Simulation summary

B-substituted wurtzite AlN (16.7% cation-site substitution), (0001) film at 0% biaxial strain, one quasi-random Al40B8N48 cell, uniform polarization reversal through the layered hexagonal structure / DFT-PBEsol (remark: not checked against measurements) / barrier height for polarization switching: 351.7 meV per formula unit / total energy change on polarization reversal with the dopant configuration frozen: 1.2 meV per formula unit
dissociative attachment of a free electron to C2H5 (gas phase, products CH3CH⁻ and H), parent molecule: ethyl radical / CCSD(T)//ωB97X-D3(BJ) (remark: not checked against measurements) / thermodynamic energy threshold E_thr at 0 K: 4.22 eV
α-quartz SiO2 (space group #154), Sn substitutional on Si (Sn_Si), charge -1, spin 1/2, about C1 symmetry, nucleus: Sn with 4 O at 1.98 to 2.07 Å, part of the defect and with the most spin / DFT-HSE06 (remark: a lower, rearranged state exists; the isotropic part lacks core polarization) / smallest-magnitude ¹¹⁹Sn A-tensor principal component: -14455 MHz / A(¹¹⁹Sn) principal value (middle in magnitude): -14524 MHz / largest-magnitude ¹¹⁹Sn A-tensor principal component: -15022 MHz
electron-impact ion-pair formation of V⁺ and O⁻ from gas-phase VO / ωB97M-V//ωB97X-D3(BJ) (remark: not checked against measurements; unsure, as CCSD(T) disagrees) / thermodynamic energy threshold E_thr at 0 K: 11.21 eV
an isolated pair of neutral Hf and W atoms, lowest electronic state found, relative to the separate atoms / scalar-relativistic PBE0 (remark: not checked against measurements) / pair potential V(r) at r = 0.4 Å: 10114.3 eV / pair potential V(r) at r = 0.45 Å: 7049.0 eV / pair potential V(r) at r = 0.5 Å: 4957.7 eV / pair potential V(r) at r = 0.6 Å: 2517.3 eV / pair potential V(r) at r = 0.7 Å: 1344.4 eV / pair potential V(r) at r = 0.8 Å: 754.8 eV
single Ti adatom on free-standing monolayer h-BN with one B monovacancy under 6% biaxial tensile strain / HSE06+rVV10 on r2SCAN+rVV10 geometries (remark: not checked against measurements) / cross-layer diffusion barrier starting at the landing site: 0.16 eV
clean TiN(100) surface, surface Ti atom (bonded to 5 N, and to Cl of the adsorbate; 0.1 Å below the adsorbate-free surface's top heavy atom; one of 3 alike) beside the adsorbed product of the step HfCl4 → HfCl3* + Cl*, coverage 0.86 per nm² / r2SCAN ΔSCF on r2SCAN+rVV10 geometries (remark: its lab check passed, but had no case like this; the program warned about the relaxation's electronic state; the product may have lower forms) / ΔE_B(Ti 2p3/2) relative to the substrate line: 0.01 eV / initial-state contribution to the Ti 2p3/2 core-level shift relative to the substrate peak: 0.08 eV / final-state contribution to the Ti 2p3/2 core-level shift relative to the substrate peak: -0.07 eV
layered h-GaN (constrained flat) with 16.7% Sc on the cation sublattice and the dopants successively filling adjacent c-planes, stress-free, Ga40Sc8N48 cell / DFT (LDA) / a: 3.367 Å / c: 4.515 Å
amorphous phase of In-Ga-Zn-O with 1:3:2 cation stoichiometry, Ga atom (bonded to 4 O at 1.83 to 1.87 Å), defect-free, quenched sample 3 / LAK on r2SCAN geometries (remark: such values missed their lab check; a learned potential made the glass; the sign means little, as η is near 1) / ⁷¹Ga QCC (C_Q): -14.2 MHz
RuCp2 adsorbed on fluorinated bixbyite In2O3(111), with 3.4 bridging F per nm², coverage 0.56 per nm², intact / rev-vdW-DF2//r2SCAN+rVV10 (remark: not checked against measurements) / adsorbate binding energy E_b (more negative = stronger binding): -1.01 eV
interstitial H at the (114)[1-10] symmetric tilt grain boundary in C11b WSi2, one solute atom per 0.82 nm² / RPBE (remark: not checked against measurements) / Rice-Wang ΔW_sep per solute, most favorable free-surface site on either side of the fracture (< 0 embrittling): -0.89 eV
Na + Zn system (two neutral atoms in free space), lowest electronic state found, relative to the separate atoms / scalar-relativistic CCSD(T) (remark: not checked against measurements) / pair potential V(r) at r = 1 Å: 54.10 eV / pair potential V(r) at r = 1.1 Å: 34.38 eV / pair potential V(r) at r = 1.2 Å: 22.66 eV / pair potential V(r) at r = 1.3 Å: 15.53 eV / pair potential V(r) at r = 1.4 Å: 11.04 eV / pair potential V(r) at r = 1.5 Å: 8.035 eV